PBEsol on r²SCAN+rVV10 geometries predicts that the perovskite phase of BaZrO3 ((110) film at +2% biaxial strain, space group Ibam, pseudocubic axes a ≤ b) (remark: not checked against measurements) has a ⟨Z*aa⟩ of O of -2.97 e, a mean Born effective charge Z*bb of O of -2.97 e and an avg. O Born effective charge (BEC, cc component) of -2.91 e.
HSE06 predicts that H interstitial near the amorphous SiO2/amorphous InGaZnO4 interface (on the a-InGaZnO4 side, 1.9 Å from interface 2, bonds to O: 1 at charge +1, 1 at charge -1) (remark: one site in one model; a metastable level; the glass itself may hold the carrier; the H stays a proton, with its electrons on the stack's own atoms; this method missed its lab check) has an ε(0/-1) − E_VBM, a-InGaZnO4 of 2.15 eV, a (0/-1) charge transition level below the CBM of amorphous InGaZnO4 of 0.47 eV, an ε(0/-1) − E_VBM, a-SiO2 of 3.31 eV and a (0/-1) charge transition level below the CBM of amorphous SiO2 of 4.16 eV.
HSE06 ΔSCF on r²SCAN geometries gives substitutional Al complexed with the O interstitial in diamond cubic Si (charge +1, atom: O with 1 Al at 1.79 Å and 2 Si at 1.81 Å, part of the defect) (remark: such values missed their lab check; one k-point can split like atoms by about 0.3 eV) a ΔEB(O 1s) relative to O_i (q = 0) of 1.71 eV.
rev-vdW-DF2 predicts that AlF2I on Al/Rh-terminated RhAl(110) (remark: a pose with a barely broken bond is lower; some starts fell apart, so it may be short-lived) has a shortest interfacial Al–Rh bond, adsorbate Al to surface Rh of 2.44 angstrom, a minimum Al(ads)-Al(surf) bond distance of 2.86 angstrom, a shortest interfacial F–Al bond, adsorbate F to surface Al of 1.93 angstrom, a d(Al–F) in the adsorbate of 1.82 angstrom and a d(Al–I) in the adsorbate of 2.49 angstrom.